DFT results

Task: estimate the PBE0-D3(BJ)//ωB97X-D3(BJ) result for the gas-phase dissociative ionization e⁻ + GaMeEt → GaMe + C2H5⁺ + 2 e⁻ (remark: not checked against measurements).
Answer: thermochemical threshold energy at 0 K 9.39 eV

Task: estimate the r2SCAN-D4//ωB97X-D3(BJ) result for the gas-phase dissociative ionization e⁻ + AlMe2(acac) → AlMe2⁺ + acac + 2 e⁻ (acac: acetylacetonato) (remark: not checked against measurements).
Answer: thermochemical threshold energy at 0 K 12.05 eV

Q: What does ωB97M-V//ωB97X-D3(BJ) give for the gas-phase dissociative ionization e⁻ + CuCl(PMe3) → Cu(PMe3) + Cl⁺ + 2 e⁻ (remark: not checked against measurements)?
A: The thermochemical threshold energy at 0 K is 18.18 eV.

Task: estimate the PBE0-D3(BJ)//ωB97X-D3(BJ) result for the CH2Br⁺ + H + 2e⁻ channel in electron ionization of gaseous CH3Br.
Answer: thermochemical threshold energy at 0 K 12.83 eV

Q: What does CCSD(T)//ωB97X-D3(BJ) give for the gas-phase ion-pair formation e⁻ + SiCl2Br → SiClBr⁺ + Cl⁻ + e⁻ (remark: not checked against measurements)?
A: The thermochemical threshold energy at 0 K is 8.70 eV.

Task: estimate the B2GP-PLYP-D3(BJ)//ωB97X-D3(BJ) result for the gas-phase ion-pair formation e⁻ + AlCl2(OiPr) → AlCl(OiPr)⁺ (rearranged) + Cl⁻ + e⁻ (remark: not checked against measurements).
Answer: thermochemical threshold energy at 0 K 8.56 eV

Task: estimate the PBE0-D3(BJ)//ωB97X-D3(BJ) result for the gas-phase dissociative ionization e⁻ + InMe2(tBu) → InMe(tBu)⁺ + CH3 + 2 e⁻ (remark: not checked against measurements).
Answer: thermochemical threshold energy at 0 K 8.16 eV

Q: What does PBE0-D3(BJ)//ωB97X-D3(BJ) give for the gas-phase ion-pair formation e⁻ + SiMe(NC4H8) → SiMe⁻ + NC4H8⁺ (rearranged) + e⁻ (ligand: pyrrolidino) (remark: not checked against measurements)?
A: The thermochemical threshold energy at 0 K is 8.22 eV.